First-principles data

Compound	Functional	Remark	Result
CHCHC(C)O on Ru(10-15)	RPBE//rev-vdW-DF2	the same calculation in rev-vdW-DF2 missed its lab check	formation energy (against CH4(g), H2O(g) and H2(g)) 5.43 eV
MoH(cyclo[CCHCHCHCH])(CO)3 adsorbed on Mo(110)	r²SCAN+rVV10//rev-vdW-DF2	the same calculation in rev-vdW-DF2 missed its lab check; some starts fell apart, so it may be short-lived	formation energy (against Mo(s), CH4(g), H2O(g) and H2(g)) 7.64 eV